[DFT (r2SCAN)] orthorhombic perovskite KCdF3(100) surface, terminated by 2 F, with K beneath: outer atoms move out from slab middle (F) = -0.32 Å
[hybrid DFT (HSE06)] HgCd3Te4 (P-43m), interstitial Te: transition level above valence band (+2/+1) = 0.25 eV, transition level below conduction band (+2/+1) = 0.87 eV, transition level above valence band (+1/0) = 0.30 eV, transition level below conduction band (+1/0) = 0.82 eV
[r2SCAN with HSE06 band edges] scheelite LuNbO4 (I41/a), F on O's site, in the growth that favours it most: formation energy with Fermi level in mid gap = -0.42 eV
[DFT (r2SCAN)] Sr2MgReO6(101) surface (I4/m, #87), terminated by a half layer of Mg, with O beneath: outer atoms move out from slab middle (Mg) = -0.41 Å